## V5GaC2 in Immm
DFT (r2SCAN) results
CIELAB lightness: 78
redness (a*): 1
b* value: 1
chroma in the CIE L*a*b* colour space: 2

## Ac2MnO6Sc in P4/mmm, No. 123
r2SCAN+U results
CIELAB lightness: 39
redness (a*): -1
b* value: -7
chroma in the CIE L*a*b* colour space: 7

## Ag3TiS4 in P-43m
r2SCAN+rVV10 results
CIELAB lightness: 46
redness (a*): 1
b* value: -16
chroma in the CIE L*a*b* colour space: 16

## Al3La2Sc in R-3m, No. 166
DFT (r2SCAN) results
CIELAB lightness: 81
redness (a*): 2
b* value: -1
chroma in the CIE L*a*b* colour space: 2

## Hf3Pt12Sn in P4/mmm, No. 123
DFT (r2SCAN) results
CIELAB lightness: 80
redness (a*): 4
b* value: -2
chroma in the CIE L*a*b* colour space: 4

## Au3CaLa2 in Cmmm, No. 65
DFT (r2SCAN) results
CIELAB lightness: 83
redness (a*): -9
b* value: 22
chroma in the CIE L*a*b* colour space: 24

## La7Sn3 in C2/m, No. 12
DFT (r2SCAN) results
CIELAB lightness: 79
redness (a*): 1
b* value: 3
chroma in the CIE L*a*b* colour space: 3

## DyPdSn in Pnma, No. 62
DFT (r2SCAN) results
CIELAB lightness: 72
redness (a*): 4
b* value: 6
chroma in the CIE L*a*b* colour space: 8

## Dy2Pd2In in P4/mbm
DFT (r2SCAN) results
CIELAB lightness: 75
redness (a*): 3
b* value: 0.00
chroma in the CIE L*a*b* colour space: 3

## Bi4Ni2Pd in C2/m, No. 12
DFT (r2SCAN) results
CIELAB lightness: 82
redness (a*): 2
b* value: 3
chroma in the CIE L*a*b* colour space: 4

## As4La2MgRh3 in P-4m2, No. 115
DFT (r2SCAN) results
CIELAB lightness: 68
redness (a*): 1
b* value: -3
chroma in the CIE L*a*b* colour space: 3

## Er6Ni2Sn in Immm, No. 71
DFT (r2SCAN) results
CIELAB lightness: 77
redness (a*): 1
b* value: 3
chroma in the CIE L*a*b* colour space: 4

## As3Nb4 in Cmcm, No. 63
DFT (r2SCAN) results
CIELAB lightness: 77
redness (a*): 0.00
b* value: 3
chroma in the CIE L*a*b* colour space: 3

## Al3Ca2Rh in P63/mmc, No. 194
DFT (r2SCAN) results
CIELAB lightness: 78
redness (a*): 3
b* value: -4
chroma in the CIE L*a*b* colour space: 5

## Au8ScZn4 in I4/mmm, No. 139
DFT (r2SCAN) results
CIELAB lightness: 86
redness (a*): 1
b* value: 4
chroma in the CIE L*a*b* colour space: 4

## MgRh2Al2 in P4/mbm
DFT (r2SCAN) results
CIELAB lightness: 77
redness (a*): 0.00
b* value: 5
chroma in the CIE L*a*b* colour space: 5